Simulation summary

At the r2SCAN level, Al-doped wurtzite CdSe (P6₃mc) with Al on 2.78% of the Cd sites (4.9×10²⁰ cm⁻³) (without spin-orbit coupling, r2SCAN+rVV10 cell size and shape kept as before doping, periodically spaced neutral dopants) (remark: the same calculation in HSE06 missed its lab check) shows a rigid-band optical mass m*_opt along c of the undoped crystal at matched electron density of 0.311 m_e and a conductivity effective mass perpendicular to c (pristine host, rigid-band model, same electron density) of 0.345 m_e.
According to TASK on r2SCAN geometries, GaAlAs₂:Cd (P-4m2, 12.5% of Ga sites, [Cd] = 1.4×10²¹ cm⁻³) (non-SOC calculation, ordered alloy host at its undoped r2SCAN lattice constants, periodic neutral impurity array) (remark: the same calculation in HSE06 missed its lab check) has a rigid-band c-axis hole optical mass of the dopant-free host at the same carrier concentration of 0.503 m_e and an optical (conductivity) effective mass of holes normal to the c axis (undoped host, RBA, same carrier density) of 0.503 m_e.
At the TASK on r2SCAN+rVV10 geometries level, S-site-doped 2H-MoS₂ (P63/mmc) with an atomic ratio Sb/(S + Sb) of 1% (3.7×10²⁰ cm⁻³) (layered bulk crystal, periodic neutral dopants, pristine r2SCAN+rVV10 cell, no SOC) (remark: the same calculation in HSE06 missed its lab check) shows a rigid-band c-axis hole optical mass of the dopant-free host at the same carrier concentration of 0.874 m_e and an optical (conductivity) effective mass of holes normal to the c axis (undoped host, RBA, same carrier density) of 0.703 m_e.